DFT results

crystal & space group & theory & result \\
\hline
RhZn5 & P-62m & r²SCAN & electrons per atom (filled shells, Rh 4d) 8.9; band centre from the Fermi level (filled shells, Rh 4d) -2.34 eV; electrons per atom (filled shells, Zn 3d) 10; band centre from the Fermi level (filled shells, Zn 3d) -7.71 eV \\
monoclinic Ag1 Ba1 O6 Se2 & C2/c, No. 15 & HSE & sizes of the largest moments within atomic spheres (Ag) 0.49 μB; sizes of the largest moments within atomic spheres (O) 0.11 μB \\
hexagonal tungsten ditelluride & P$\bar{6}$m2, No. 187 & r2SCAN+rVV10 shifted to the HSE06 gap & refractive index at long wavelengths 3.72; electronic permittivity 13.9; refractive index at 589 nm 4.46; birefringence at long wavelengths 0.800; birefringence at 589 nm 1.172; onset of direct absorption at 1 per μm 1.42 eV \\
cubic manganese hexafluorozirconate & Fm$\bar{3}$m, No. 225 & r2SCAN+U & theoretical band gap 4.70 eV \\
Sn2GeI6 & P-31m & r2SCAN+rVV10 shifted to the HSE06 gap & refractive index at long wavelengths 2.67; electronic permittivity 7.16; refractive index at 589 nm 2.98; birefringence at long wavelengths 0.093; birefringence at 589 nm 0.149; onset of direct absorption at 1 per μm 2.65 eV \\
monoclinic CH$_8$GaN & C2/c, No. 15 & r2SCAN + spin-orbit coupling & valence spin splitting 0.00 meV; valence spin splitting coefficient α 0.00 eV Å; conduction spin splitting 0.00 meV; conduction spin splitting coefficient α 0.00 eV Å \\
monoclinic V2 W5 & C2/m, No. 12 & r²SCAN & field gradient Vzz (V) 0.24 ×10²¹ V/m²; field gradient's asymmetry (V) 0.19; quadrupole coupling size (V) 0.307 MHz; highest NQR line (V) 0.065 MHz \\
orthorhombic Au1 Pd4 V1 & Pmmm, No. 47 & r²SCAN & largest spin moment within a sphere 1.53 μB \\